Simulation summary

At the optB88-vdW//rev-vdW-DF2 level, *C2H4 → *CH2CH + *H on Ir(111) predosed with carbon to 3.9 atoms nm⁻² (surface cell area 1.03 nm²) (remark: the same calculation in rev-vdW-DF2 missed its lab check on clean surfaces' barriers; the search may have missed a lower arrangement of the layer; any barrier to entering the layer is left out) shows an energy of the transition state relative to the gas-phase reactant of -0.53 eV.

According to optB88-vdW//rev-vdW-DF2, H atom transfer from adsorbed CH3NH2 to the Si-terminated NbSi2(10-12) surface, leaving CH3NH* (remark: the same calculation in rev-vdW-DF2 missed its lab check) has an energy of the transition state relative to the gas-phase reactant of -0.05 eV.

At the RPBE//rev-vdW-DF2 level, the reaction Ru(tmm)(CO)3* → Ru(tmm)(CO)2* + CO* on Ru(0001) precovered with 7.5 NH per nm² (1.59 nm² cell, tmm: trimethylenemethane) (remark: the barrier may be too high, as the path starts above the reactants' lowest state; an earlier saddle may be higher) shows an energy of the transition state relative to the gas-phase reactant of 0.86 eV.

According to r2SCAN+rVV10//rev-vdW-DF2, the reaction AlH(CH3)F* → AlH(CH3)* + F* on Al/Ir-terminated IrAl(110) (remark: the same calculation in rev-vdW-DF2 missed its lab check; the saddle has no imaginary mode on a rigid slab) has an energy of the transition state relative to the gas-phase reactant of -2.54 eV.

According to RPBE//rev-vdW-DF2, *SiH4 → *SiH3 + *H on Mo(110) predosed with bromine to 3.6 atoms nm⁻² (surface cell area 1.12 nm²) has an energy of the transition state relative to the gas-phase reactant of -1.38 eV.

According to RPBE//rev-vdW-DF2, I atom transfer from adsorbed SiI4 to the Si-terminated TaSi2(10-12) surface, leaving SiI3* (remark: it probably has a faster way to split) has an energy of the transition state relative to the gas-phase reactant of 0.47 eV.

At the optB88-vdW//rev-vdW-DF2 level, the reaction Rh(acac)(cod)* → Rh(CH3C(O)CHC(CH2)O)(cod)* + H* on Rh(111) precovered with 5.1 H per nm² (1.57 nm² cell, acac: acetylacetonate, cod: 1,5-cyclooctadiene) (remark: the same calculation in rev-vdW-DF2 missed its lab check on clean surfaces' barriers; any barrier to entering the layer is left out) shows an energy of the transition state relative to the gas-phase reactant of -2.10 eV.

According to r2SCAN+rVV10//rev-vdW-DF2, the elementary step SiCl3N(C(CH3)(NCH3))(CH3)* → SiCl2N(C(CH3)(NCH3))(CH3)* + Cl* on CsCl-structured RuSi(110) with mixed Ru/Si termination (remark: the same calculation in rev-vdW-DF2 missed its lab check) has an energy of the transition state relative to the gas-phase reactant of 0.00 eV.